Simulation summary

## bare Cu(100) slab, S atom (bonded to 2 H, and to Cu of the surface) of intact adsorbed H2S, surface concentration Γ = 0.99 nm⁻²
PBEsol ΔSCF on r²SCAN+rVV10 geometries results
S 2p3/2 core-level binding energy relative to E$_{F}$ (calibrated against one experimental peak): 164.03 eV

## bare monoclinic ZrO2(001), S atom (in C2H5S; bonded to C, and to 2 Zr of the surface) of reacted EtSH (split into C2H5S (on Zr) and H (on O)), coverage 0.93 per nm²
PBEsol ΔSCF on r²SCAN+rVV10 geometries results
remark: its lab check passed, but had no case like this; the surface is metastable, as it has a lower form; other products may be lower
binding energy E$_{b}$ of the sulfur 2p3/2 level with respect to the vacuum level of the surface without adsorbates (calibrated to one measured line): 167.25 eV